r2SCAN molecular dynamics run on bare α-SiO₂ (quartz) (0001), siloxane-closed, one impact of a neutral 25 eV Ar atom, incident along the normal, on a line that passes 1.66 Å from O at the top and 1.59 Å from O 0.2 Å below the top, slab at 0 K, depths below the host's highest atom, negative above it (remark: one trajectory, not a mean) finished: projectile depth at 1.2 fs = -2.87 angstrom, projectile depth at 7.1 fs = -2.22 angstrom, projectile depth at 13.1 fs = -1.57 angstrom, projectile depth at 19.4 fs = -0.93 angstrom, projectile depth at 22.2 fs = -0.67 angstrom, projectile depth at 26.8 fs = -0.30 angstrom
r2SCAN molecular dynamics run on (2×1)-O phase on Mo(110), with half a monolayer of O in threefold hollow sites, one impact of a neutral 50 eV Ar atom, incident at 75° from the normal, on a line that passes 1.77 Å from O 1.1 Å above the top and 0.94 Å from O 1.1 Å above the top, slab at 0 K, depths below the host's highest atom, negative above it (remark: one trajectory, not a mean) finished: projectile depth at 153.8 fs = -4.75 angstrom
r2SCAN molecular dynamics run on bare Si(111), with adatoms and rest atoms (2×2), one impact of a neutral 50 eV Ar atom, incident along the normal, on a line that passes 1.28 Å from Si 1.3 Å below the top and 1.35 Å from Si 1.8 Å below the top, slab at 0 K, depths below the host's highest atom, negative above it (remark: one trajectory, not a mean) finished: projectile depth at 0.8 fs = -2.27 angstrom, projectile depth at 5 fs = -1.62 angstrom, projectile depth at 9.2 fs = -0.97 angstrom, projectile depth at 13.5 fs = -0.32 angstrom, projectile depth at 17.9 fs = 0.32 angstrom, projectile depth at 20.9 fs = 0.70 angstrom